Calculated properties

| crystal | symmetry | system | method | remark | result |
|---|---|---|---|---|---|
| bilayer of HfSSe (S-Hf-Se from the bottom) on GaSe with its upper layer shifted 5/6 of the cell's long diagonal from AbbA AbC stacking | - | sites lettered bottom to top, anions in capitals, strained to a common lattice, AbbA BcA at 1/3 | r²SCAN+rVV10 | not checked against measurements | stacking energy relative to AbbA BcA 45.48 meV per unit cell; interlayer separation measured between the facing planes of atoms 3.523 angstrom; dipole potential step (upper vacuum relative to lower vacuum) -120.6 mV |
| Ge(100)-(2×1) with one OH and one H coadsorbed on each dimer in a non-alternating arrangement along the row | - | Ti atom (in C6H18N3Ti; bonded to 3 N, and to O of the surface) of the adsorbed product of the step O-H* + Ti(NMe2)4 → O-Ti(NMe2)3* + HNMe2, surface concentration Γ = 0.78 nm⁻² | r²SCAN on r²SCAN+rVV10 geometries | the product may have lower forms; less sure, as electrons probably drifted into a level that the hole pulls down | Bader charge on Ti in the core-hole state, including the charge of the hole 1.81 e; core-hole-induced increase in the adsorbate's Bader electron count (overestimates CT) 0.37 |
| a-GaZnO (Ga:Zn = 1:5) | - | O atom (of a hydroxyl; neighbours Ga at 1.89 Å (which has 4 O), Zn at 2.10 Å (3 O), Zn at 2.44 Å (5 O); H at 0.995 Å; 1.0 Å from the defect) at an O vacancy holding two H (charge +2; as one H on metal and a hydroxyl; the missing O was bonded to 4 Zn; nearest metals Zn at 1.9 Å, Zn at 2.0 Å, Zn at 2.4 Å, Zn at 2.7 Å and Zn at 3.5 Å) | HSE06 on r²SCAN geometries | such values missed their lab check; a learned potential made the glass | ¹⁷O C_Q -5.09 MHz; EFG asymmetry parameter η 0.68 |
| trivalent Si center back-bonded to two Si atoms and one O atom near the Si(001)/HfSiO4 interface | - | 0.7 Å into the Si from interface 1, the upper (001) face of Si against HfSiO4, total charge 0, reaction: among the atoms of Si• + HCl, a step that breaks O-Hf and O-H and forms Si-H and Si-Cl | r2SCAN meta-GGA | one path at one site in one model; not checked against measurements | energy of the final state with respect to the neutral dangling bond plus free HCl -0.24 eV |
| In-Ga-Zn oxide (amorphous, 3:2:1 metal atomic ratio) | - | Zn atom (bonded to 5 O; 2.41 Å from the defect) at an O vacancy (charge +2; the missing O was bonded to 1 In, 2 Ga and 1 Zn; nearest metals Zn at 2.4 Å, Ga at 2.5 Å, In at 2.8 Å, Ga at 2.9 Å and Ga at 3.5 Å) | r2SCAN meta-GGA | not checked against measurements; a learned potential made the glass; without the cell's charged background, about 0.2 eV higher per unit of positive charge; with the core hole its sign may differ | ΔE_B(Zn 1s, initial state) with respect to the pristine-film Zn average 0.46 eV; defect-induced initial-state shift in the Zn 1s binding energy of the same atom 0.21 eV |
| rutile TiO2 with 1 In for Ti and 1 F for O in 16 formula units | - | lowest arrangement found, stress-free, space group Cm, the ideal rutile cell's axes a ≤ b, single domain at 0 K and fixed strain | r²SCAN+rVV10 with PBEsol's Born charges and ε∞ | this method missed its lab check; a very soft mode makes the permittivity uncertain along one axis; functionals disagree on how polar it is; the cell is polar, so this may be a frozen ferroelectric's response; undoped rutile TiO2 comes out much too soft | minimum principal static relative permittivity 199; principal static dielectric constant ε_2 (ε_1 ≤ ε_2 ≤ ε_3) 286; static dielectric constant ε_s (largest principal component) 660 |
| CaTiO3 in the perovskite structure with 4 Sr and 4 Hf substituting for Ca and Ti, respectively, per 8 f.u. | - | single SQS, zero stress, space group P1 | DFT (PBEsol) | not checked against measurements | frequency of the highest zone-center optical mode (40 atoms per cell, no LO/TO splitting) 826 1/cm |
| thermal ALD of NiAl on Al-terminated NiAl(100) from Ni(CH2CHCH2)Cp, then Al(C2H5)3 | - | doses: 10 Pa for 2 s then 100 Pa for 10 s, with 5 s purges | a mean-field microkinetic model on rev-vdW-DF2 (worse than guessing on published processes) | this model missed its lab check; growth from the precursor alone may be false; the precursor already loosens a ligand as it lands; the model has no sink for the precursor's carbon, so any that stays limits growth; by-products leave only because the model's crowding weakens their binding; growth, with solid C favoured; the co-reactant alone keeps depositing its own metal; not yet steady | net GPC (Al, 300 °C) 0.28 atoms/nm²; net GPC (Ni, 300 °C) 0.26 atoms/nm² |
| otherwise bare Si(001)-2×1 surface with rebonded SB-type steps | - | reaction Br* + H* → HBr(g) (recombinative desorption) at the two atoms of the upper terrace's last dimer (Si-Br and Ge-H), 4.73 nm² simulation cell | rev-vdW-DF2//r²SCAN+rVV10 | not checked against measurements; a structure isn't fully relaxed; other bonds change too; the steps were kept buckled, though a level form with spins is lower in some methods | reaction energy to the separated products 2.13 eV; energy of desorption of the gaseous product 0.07 eV |
| CO adsorbed on Mo(110) precovered with 2.3 acac per nm² | - | 1.75 nm² cell, acac: acetylacetonate | rev-vdW-DF2 | the layer has a lower arrangement that the search missed | adsorbate net charge from Bader charge analysis -0.68 e; Δφ on adsorption 0.06 eV; highest-frequency harmonic mode of the adsorbate 1723 1/cm |
| ordered Hf0.5Zr0.5O2 | P-1, triclinic | cerium incorporated on the hafnium sublattice (Ce(Hf)), ordered phase of the alloy | r2SCAN meta-GGA | - | QTAIM charge of the Ce atom with the defect in the 0 charge state 2.41 e; QTAIM charge of the Ce atom with the defect in the -1 charge state 2.12 e |
| an extra W atom in amorphous Zr2Al2O7 | - | charge 0, mean over cells | r2SCAN meta-GGA | not checked against measurements; a learned potential made the glass; an electronic state is unsure; a lower path may be missing | barrier to diffuse 10 Å from its lowest-energy site 3.75 eV |
| the aqueous cleavage of the Si-O bond of Si(OH)F2-OH by water | - | 3 further explicit waters, in pure water, associative path | DLPNO-CCSD(T)/CBS//B3LYP-D4 plus ωB97M-V/SMD solvation | this method missed its lab check | ΔG of the first intermediate (adduct) vs. separated reactants at 25 °C 22.2 kJ mol⁻¹; ΔG of TS2 vs. separated reactants (H transfer, 25 °C) 38.0 kJ mol⁻¹; relative Gibbs energy of the adduct INT2 (25 °C, separated reactants as zero) 37.5 kJ mol⁻¹; free energy of the H-transfer transition state TS3 relative to the isolated reactants at 25 °C 38.0 kJ mol⁻¹; G(INT3, adduct) − G(separated reactants) at 25 °C 23.1 kJ mol⁻¹ |
| MeOH adsorbed on hydroxylated α-Al2O3(1-102), with 4.1 terminal OH and 4.1 bridging OH per nm² | - | non-dissociative adsorption, θ = 0.82 nm⁻² | r²SCAN+rVV10 | - | deformation energy of the surface 0.44 eV; adsorbate deformation energy 0.13 eV; interaction energy between the deformed adsorbate and the deformed surface -2.43 eV; nonlocal dispersion component of E_ads -0.24 eV; change in zero-point vibrational energy on adsorption 0.08 eV; largest harmonic wavenumber of the adsorbed species 3129 1/cm |
| a-GaZnO (Ga:Zn = 5:1) | - | O atom (bonded to 2 Ga and 1 Zn; 3.08 Å from the defect) at an O vacancy (charge +2; the missing O was bonded to 3 Ga and 1 Zn; nearest metals Ga at 1.9 Å, Ga at 2.3 Å, Zn at 2.5 Å, Ga at 2.8 Å and Ga at 3.0 Å) | HSE06 on r²SCAN geometries | such values missed their lab check; a learned potential made the glass; includes a lasting rearrangement of the glass | ¹⁷O C_Q 5.03 MHz |
| H3PO4 attack on a SiF3-OSiH3 cluster representing SiO2 with Si–O bond rupture in aqueous medium | - | no extra explicit H2O, [etchant] = 1 M, associative mechanism | DLPNO-CCSD(T)/CBS//B3LYP-D4 plus ωB97M-V/SMD solvation | this method missed its lab check; the change with temperature is unreliable | per-bond log10 TST rate (rate in s⁻¹) for 1 M etchant at T = 80 °C 2.3; per-bond log10 TST rate (rate in s⁻¹) for 1 M etchant at T = 160 °C 2.7 |
| amorphous In-Ga-Zn oxide (In:Ga:Zn = 1:3:6) | - | Zn atom (bonded to 4 O at 1.96 to 2.02 Å), defect-free, quenched sample 5 | HSE06 on r²SCAN geometries | such values missed their lab check; a learned potential made the glass | ⁶⁷Zn quadrupole coupling C_Q (eQV_zz/h) 6.1 MHz |
| Ruddlesden-Popper Sr4Hf3O10 | - | (001) film at 0% biaxial strain, space group P21/c, the ideal Ruddlesden-Popper cell's axes a ≤ b | DFT-LDA | the same calculation in r2SCAN+rVV10 missed its lab check; the Ruddlesden-Popper cell can't hold tilts that may lower it; r2SCAN+rVV10 missed a lab check of how strain shifts anatase's soft mode | soft-mode frequency along the a axis 132 1/cm; soft-mode frequency along the b axis 132 1/cm; c-axis soft-mode frequency 149 1/cm; ratio of the soft-mode dielectric strength to the ionic permittivity along a 0.16; proportion of the ionic dielectric response along b arising from the soft phonon 0.16; relative contribution of the soft mode to the lattice dielectric constant along c 0.16 |
| amorphous In-Ga-Zn oxide (In:Ga:Zn = 2:1:3) | - | O atom (bonded to 2 In, 1 Ga and 1 Zn at 1.87 to 2.39 Å), defect-free, quenched sample 3 | HSE06 on r²SCAN geometries | such values missed their lab check; a learned potential made the glass | ¹⁷O C_Q 2.90 MHz |
| Ti2AlC | P63/mmc | Ni on C's site | RPBE on r²SCAN geometries | not checked against measurements | solution energy of Ni relative to bulk Ni and diamond 2.94 eV |
| Al3O3N (amorphous) | - | reaction Al-N + H2 → Al-H + H-N of one molecule with one Al-N bond, at a representative 1.89 Å Al–N bond, with the attacked Al coordinated by 1 O and 3 N, and the leaving N by 4 Al at 82°, 88° and 114° to that bond | r²SCAN+rVV10 | barely checked against measurements; a learned potential made the glass; other bonds change too; probably about 0.2 eV too low, to judge by coupled cluster on molecules; the search is unsure in glasses with a metal; the attacked bond doesn't fully break | energy of the activated complex relative to the free gas and the bare glass 2.89 eV; reaction barrier measured from the molecule's most stable state beside the bond 0.79 eV |
| orthorhombic PbZrO3 | - | zinc incorporated on the lead sublattice (Zn(Pb)), 4-fold oxygen-coordinated 4g site, mean bond distance 2.50 Å | r²SCAN with HSE06 band edges | may be too deep; such peaks were too low in GaN | peak photon energy emitted if hole capture by the -2 charge state is radiative 1.42 eV |
| a-InGaO (In:Ga = 1:2) | - | Ga atom (bonded to 5 O at 1.85 to 2.18 Å), undefected host, quenched structure no. 8 | r2SCAN meta-GGA | such values missed their lab check; a learned potential made the glass | ⁷¹Ga NMR quadrupolar coupling parameter C_Q 24.3 MHz; EFG asymmetry parameter η 0.81 |
| the aqueous cleavage of the Ge-Ge bond of Ge(GeH3)(OH)2-GeH3 (a cluster model of germanium) by HF2⁻ | - | 3 further explicit waters, etchant at 1 mol/L, associative path | r²SCAN-D4/SMD//B3LYP-D4 | this method missed its lab check; ωB97M-V's barriers for Ge and SiGe are far above those from measured etch rates | Gibbs energy of activation at 25 °C taken as the largest increase from the reactants or any preceding minimum 102.3 kJ mol⁻¹; per-bond log10 TST rate (rate in s⁻¹) for 1 M etchant at T = 25 °C -5.1 |